Simulation summary

r2SCAN meta-GGA gives ordered RuGa0.5Al0.5 [P4/mmm] a bare intraband plasma frequency ħω_p of 7.45 eV, a smallest principal Drude plasma energy ħω_p of 7.34 eV, an energy of the lowest-lying plasmon of 20.11 eV, a −ε1/ε2 at 633 nm of 0.63, an opaque-surface solar absorptance α_sol of 33 % and a visible light transmission (VLT) through a 10 nm film of 59 %.
r2SCAN meta-GGA predicts that MgTaMn4 [F-43m] has a bare intraband plasma frequency ħω_p of 2.37 eV, an energy of the lowest-lying plasmon of 18.93 eV, a −ε1/ε2 at 633 nm of 0.20, an opaque-surface solar absorptance α_sol of 37 %, a visible light transmission (VLT) through a 10 nm film of 17 % and an average imaginary part of the interband relative permittivity (800–2500 nm) of 55.
r2SCAN meta-GGA gives HfNi4Al [F-43m] a bare intraband plasma frequency ħω_p of 3.25 eV, an energy of the lowest-lying plasmon of 16.59 eV, a −ε1/ε2 at 633 nm of 0.07, an opaque-surface solar absorptance α_sol of 39 %, a visible light transmission (VLT) through a 10 nm film of 23 % and an average imaginary part of the interband relative permittivity (800–2500 nm) of 46.
r2SCAN meta-GGA gives MgAgIn14 [P4/mmm] a bare intraband plasma frequency ħω_p of 7.58 eV, a smallest principal Drude plasma energy ħω_p of 7.05 eV, an energy of the lowest-lying plasmon of 11.13 eV, a −ε1/ε2 at 633 nm of 2.7, an opaque-surface solar absorptance α_sol of 10 % and a visible light transmission (VLT) through a 10 nm film of 14 %.
r²SCAN+rVV10 predicts that La3SeS3 [R-3] has a bare intraband plasma frequency ħω_p of 1.99 eV, a smallest principal Drude plasma energy ħω_p of 1.80 eV, an energy of the lowest-lying plasmon of 1.29 eV, a transparency bandwidth above the plasmon resonance of 0.00 eV, an opaque-surface solar absorptance α_sol of 77 % and a visible light transmission (VLT) through a 10 nm film of 81 %.
r2SCAN meta-GGA predicts that Ca7Pt2Au2 [Imm2] has a bare intraband plasma frequency ħω_p of 3.09 eV, a smallest principal Drude plasma energy ħω_p of 3.00 eV, an energy of the lowest-lying plasmon of 10.59 eV, a −ε1/ε2 at 633 nm of 1.0, an opaque-surface solar absorptance α_sol of 38 % and a visible light transmission (VLT) through a 10 nm film of 45 %.
r2SCAN meta-GGA gives Hf6BP2 [P-62m] a bare intraband plasma frequency ħω_p of 2.70 eV, a smallest principal Drude plasma energy ħω_p of 1.54 eV, an energy of the lowest-lying plasmon of 19.49 eV, an opaque-surface solar absorptance α_sol of 45 %, a visible light transmission (VLT) through a 10 nm film of 17 % and a spectral width of the hyperbolic regime of 0.16 eV.
r2SCAN meta-GGA predicts that Pd3Te2 [Cmcm] has a bare intraband plasma frequency ħω_p of 4.85 eV, a smallest principal Drude plasma energy ħω_p of 3.52 eV, an energy of the lowest-lying plasmon of 16.37 eV, a −ε1/ε2 at 633 nm of 0.83, an opaque-surface solar absorptance α_sol of 35 % and a visible light transmission (VLT) through a 10 nm film of 38 %.